DFT results

| crystal | symmetry | method | remark | mixing enthalpy with respect to Pm Mg₃Zn₅S₈ and Pm Mg₃Cd₅S₈ [meV per atom] |
|---|---|---|---|---|
| Mg₃Zn₂Cd₃S₈ | Pm, monoclinic | PBE | doubtful: it includes the strain energy of another functional's geometry | 5.908 |